Computed values

formula, symmetry, functional, theoretical band-gap energy [eV], observed
MoGe2, Pnma, LDA, 0.0, "MoGe2 (phase not stated): band gap = 0 eV (metallic, no gap)"